First-principles data

compound  symmetry  functional  formation enthalpy [eV per atom]
Sc$_{2}$Pt$_{4}$GaAl  Amm2, #38  DFT-r2SCAN  -1.16